Calculated properties

formula  symmetry  functional  result
Ca₂NiPd₂  Immm  DFT (r2SCAN)  wavelength of the dip in reflectivity 500 nm; dip reflectivity R_dip 48 %
C15H19CuN3O2  P-1  r2SCAN+rVV10 shifted to the HSE06 gap  direct optical absorption onset E_onset at 1 μm⁻¹ 2.83 eV; calculated absorption onset energy minus bandgap 0.04 eV; direct optical absorption onset E_onset at 10 μm⁻¹ 3.62 eV; direct absorption coefficient at 589 nm 0.00 per μm; ideal solar cell efficiency for a 0.5 μm thick absorber with direct absorption only 2.8 %
Ni2Ge3O8  C2/m  r2SCAN+U  11 component of the elastic stiffness tensor in Voigt notation 229 GPa; 12 component of the elastic stiffness tensor in Voigt notation 88.7 GPa; 13 component of the elastic stiffness tensor in Voigt notation 92.0 GPa; 22 component of the elastic stiffness tensor in Voigt notation 401 GPa; 23 component of the elastic stiffness tensor in Voigt notation 139 GPa; 33 component of the elastic stiffness tensor in Voigt notation 341 GPa
Y₂Cu₄GeSi₃  P-4m2  DFT (r2SCAN)  Y 4d PDOS at E_F (states/eV/Y atom) 0.48; Cu 3d PDOS at E_F (states/eV/Cu atom) 0.12; Ge 4s PDOS at E_F (states/eV/Ge atom) 0.088; Ge 4p PDOS at E_F (states/eV/Ge atom) 0.26; Si 3p PDOS at E_F (states/eV/Si atom) 0.36
Sr₂La₄Bi₃N₂  I4/mmm  r2SCAN+rVV10  real relative permittivity (n² − k²) at 633 nm 11; imaginary relative permittivity (2nk) at 633 nm 6.0
Fr₂KGa₃F₁₂  R-3m  DFT (r2SCAN)  electric field gradient V_zz at Ga -9.29 ×10²¹ V/m²; Ga-site field-gradient asymmetry parameter 0.02; absolute value of the nuclear quadrupole coupling constant of gallium 38.4 MHz; frequency of the uppermost Ga NQR line 19.2 MHz
Sc₃Zn₃Ga₂  Cmcm  DFT (r2SCAN)  average QTAIM charge of Sc 1.51 e; average QTAIM charge of Zn -0.84 e; average QTAIM charge of Ga -1.00 e
RbCeSn₂Br₈  P-1  r2SCAN+U  nearest-neighbour Sn–Br distance 2.67 Å; nearest-neighbour Ce–Br distance 2.90 Å; nearest-neighbour Rb–Br distance 3.36 Å
Y₈Si₁₁  Imm2  DFT (r2SCAN)  ρλ along the worst axis 51.1 ×10⁻¹⁶ Ω m²
Na₂CoH₂F₈  C2/m  hybrid DFT (HSE06)  calculated minimum direct band gap 3.83 eV
HfRh2Ag  P4/mmm  DFT (r2SCAN)  DOS(E_F) (with SOC) 0.84 per eV per atom
La₅YSn₃  P6₃/mcm  DFT (r2SCAN)  calculated E_gap 0.00 eV